First-principles data

CuCd₂AlSe₂S₂ (Cm, #8) by r²SCAN+rVV10 -> net spin moment 0.0 μ_B/atom
MgNiIr (P4322) by DFT (r2SCAN) -> crystal density 10.56 g/cm^3, decomposition energy ΔEd (compound minus competing phases) -17 meV atom⁻¹, E_coh 4.80 eV/atom, DOS at the Fermi level 0.50 per eV per atom
NdBiAl₂O₆ (211) surface (Imm2, #44) by r²SCAN+rVV10 -> γ_surf 1.6 J m⁻²
ZnSnSb2 (I-42d), (100) surface by r²SCAN+rVV10 -> γ_surf 0.7 J m⁻²
YZnAsO (P4/nmm, #129) by hybrid DFT (HSE06) -> lattice thermal conductivity along the most conductive direction at room temperature from the Boltzmann transport equation with HSE06 6.53 W/mK
CdI2-type SiS₂ by PBEsol, with HSE06's band energies -> weighted hole mobility μ(m*_DOS/me)^(3/2) 320 cm²/(V s), μh ⊥ c (tetragonal, trigonal or hexagonal) 15 cm²/(V s)
Ni₂FeTi₃(PO₄)₆ (R3, #146) by r²SCAN+U (remark: the magnetic order is undecided) -> site magnetic moment (max.) 3.47 μB, μ0M 0.00 T, magnetic energy difference ΔE = E_other − EFM (lowest-energy other order) -2 meV per magnetic atom
Ba6Ti7Ta9O42 (Cm) by DFT (r2SCAN) -> average volume per atom 13 Å3/atom
B8 MgTe by HSEsol -> theoretical electronic band gap 1.5 eV [expt.: MgTe (phase not stated): band gap 3.49 eV]
NdAgZn₂ (Pnma, #62) by DFT (r2SCAN) -> ΔEf -0.3 eV/atom
SrLaGaO₄ (P2₁2₁2₁, #19) by DFT (r2SCAN) -> crystal density 5.76 g/cm^3, decomposition energy ΔEd (compound minus competing phases) 6 meV atom⁻¹, E_coh 5.83 eV/atom [expt.: SrLaGaO4 (K2NiF4 type, I4/mmm): density 6.388 g/cm³]
Zn₂AsI (I4̄2d, #122) by strained cells' levels (r²SCAN, without spin-orbit coupling) -> CBM deformation potential E_def 5.5 eV
Cu₂MgSiSe₂S₂ (C2, #5), bands: hse06, direction: fastest, kelvin: 300, field: 100, length: 50, height: 0.225 by ensemble Monte Carlo (on r²SCAN's valleys corrected by HSE06, with an input set by hand) (remark: with an input chosen by hand) -> electron vd,max 1.15 10⁷ cm/s, field strength at which the electron drift velocity rises to 90% of its maximum 23 kV/cm, threshold field Eth for peak electron velocity 34 kV/cm, drop in electron drift velocity from its peak to its value at twice the peak field 27 %, electron vd (100 kV/cm) 0.66 10⁷ cm/s, ensemble-averaged electron energy at a field strength of 100 kV/cm 0.240 eV
kesterite Cu₂BeSnSe₄ by AMSET without the carriers' screening of phonons (r²SCAN's bands fitted to HSE06's, with spin-orbit coupling) -> μn from AMSET at 600 K and 10¹⁹ electrons/cm³ 152 cm²/(V s)
Sr₃Ga₃N₅ (100) surface (C2/c, #15) by DFT (r2SCAN) -> ionization potential (IP) 2.3 eV
Ti₃NbC₄ (Cmmm, #65) by DFT (r2SCAN) -> r2SCAN resistivity of a square wire of width 8 nm at room temperature, including any spin-orbit correction 22.3 μΩ-cm, τ_Drude (300 K, r2SCAN, SOC-corrected where applicable) 11.7 fs, phonon contribution to the resistivity at 77 K from Ziman's formula with the r2SCAN functional and any spin-orbit coupling (SOC) correction 0.88 μΩ-cm, Drude plasma energy at the r2SCAN level, with any correction for the spin-orbit interaction 5.18 eV, r2SCAN phonon-limited temperature coefficient of resistivity α at room temperature with any correction for spin-orbit coupling 0.503 % per K, ratio of the resistivity along the least conductive direction to that along the most conductive 1.04
RbV(HPO₃)₂ (Cmc2₁, #36) by r²SCAN+U (remark: the magnetic order is undecided) -> net spin moment 0.2 μ_B/atom
perovskite SrGeO₃ by G0W0 from r²SCAN (with r²SCAN's spin-orbit coupling added) -> theoretical G0W0+SOC direct band gap 3.24 eV, theoretical difference between the direct and fundamental band gaps (G0W0+SOC) 0.71 eV
Hf₂Ge (P6₃/mmc, #194) by r²SCAN, intrinsic part, bands filled at 300 K (remark: two meshes differ by 27) -> σSH (r2SCAN, spin ∥ spin current) 43 ħ/e S/cm
InSe (I4/mmm, #139) by r²SCANh -> theoretical electronic band gap 0.3 eV [expt.: InSe (phase not stated): band gap 1.25 eV]
Sc₅Ge₂Te₂ (100) surface (Cmce, #64) by DFT-PBEsol -> γ_surf 0.6 J m⁻²
Ag₂InAlSe₄ (I4̄, #82) by r²SCAN+rVV10 -> κ_lat along the a axis at room temperature from the phonon Boltzmann equation in r2SCAN 0.53 W/mK, phonon thermal conductivity along b at room temperature from r²SCAN Boltzmann transport calculations 0.53 W/mK, κL,c(300 K) from DFT (r2SCAN) + phonon BTE 0.44 W/mK, phonon MFP at 50% of cumulative κL at room temperature from the Boltzmann transport equation with r2SCAN 4.0 nm, isotopically pure average lattice thermal conductivity at room temperature (r2SCAN, BTE) 0.50 W/mK, four-phonon scattering rate of heat-carrying phonons normalized to their total rate at room temperature (Boltzmann equation, r2SCAN functional) 39.0 %
TiPt2Cu (I4/mmm) by DFT (r2SCAN) -> B0 227 GPa
WO₃ (P2₁/c, #14) by r²SCANh, of the electrons alone, at long wavelengths -> birefringence 0.255, RI 2.224 [expt.: WO3 (phase not stated): refractive index 2 (at 2000 nm, thin-film databook value)]
PbAs₃ (C2/m, #12) by r²SCAN, with independent particles -> film extinction coefficient at 193 nm 2.24, n (film, λ = 193 nm) 0.90, thickness for OD 3 at 193 nm 50 nm
InGeTe₃ (P3̄1m, #162) by r²SCAN+rVV10 -> blueshift of the highest-frequency Raman-active mode under 1% linear compression 2.85 cm⁻¹
Ca₂Ni₂Cu (001) surface (Immm, #71), nonmagnetic calculation by r²SCAN+rVV10 -> electron work function 2.4 eV
Heusler Co₂ZrAl by r²SCAN+DMFT at 600 K with a fixed double counting -> daylight transmittance of a 10 nm film of the metal from dynamical mean-field theory 22 %, PM-phase bandgap Eg in the DMFT calculation of optical spectra 0.0 eV, ratio of DMFT to DFT optical spectral weight up to 0.5 eV 78 %, α_DMFT(λ = 5000 nm) 26.6 per μm, DMFT reflectance at 5000 nm 86 %, DMFT solar absorptance of a flat surface 47.7 %
ScTa₄C₄ (C2/m, #12) by DFT (r2SCAN) -> net spin moment 0.0 μ_B/atom
Y4Co4Ga (C2/m) by DFT (r2SCAN) -> average volume per atom 20 Å3/atom
Cd3ZnS4 (I-42m), temperature: 300, grain: 20 by DFT (r2SCAN) -> κL,c(300 K) from DFT (r2SCAN) + phonon BTE 8.83 W/mK
TaNb₂Au (Cmmm, #65) by DFT (LDA) -> net spin moment 0.0 μ_B/atom